DFT results

C₁₂H₁₇BrO₂ (space group P1̄) | r2SCAN+rVV10 | volume: 8.7 Å³ per atom
VCo₁₀B₃ (space group Fm3̄m) | r²SCAN | volume: 9.8 Å³ per atom
LiTlNpBr₅ (space group C2/c) | r2SCAN+rVV10 | volume: 33.9 Å³ per atom
C₂₀H₁₅AuN₂Sn (space group C2/c) | r2SCAN+rVV10 | volume: 11.5 Å³ per atom